Simulation summary

2H-MoS2 (P63/mmc), Ru on Mo's site by DD-RSH-CAM (remark: less sure for a partly filled d or f shell; a lower state may be missing) => transition level above valence band (0/-1) 1.16 eV, transition level below conduction band (0/-1) 0.31 eV
4H-SiC, Ga replacing Si, in its lowest form at each charge by HSE (remark: not checked against measurements) => transition level above valence band (0/-1) 0.31 eV, pressure coefficient of the transition level's height above the valence band (0/-1) 1 meV/GPa, pressure coefficient of the transition level's depth below the conduction band (0/-1) 1 meV/GPa [experiment: SiC (4H, P63mc): defect level above the valence band 0.27 eV (for Ga, acceptor)]
monoclinic HfO2 (P21/c), interstitial Mo, in its lowest form at each charge by r²SCAN (remark: not checked against measurements) => transition level above valence band (+2/+1) 2.81 eV, pressure coefficient of the transition level's height above the valence band (+2/+1) 56 meV/GPa, pressure coefficient of the transition level's depth below the conduction band (+2/+1) -51 meV/GPa
alpha-Si$_3$N$_4$ (P31c, No. 159), Li replacing Si, on the 6c site with 4 N neighbours at a mean 1.74 Å by r2SCAN with HSE06 band edges + a polaron self-interaction correction (remark: an unsure finite-size correction; a charge may not be stable; the host's gap may be too narrow) => transition level above valence band (-2/-3) 2.88 eV, transition level below conduction band (-2/-3) 3.26 eV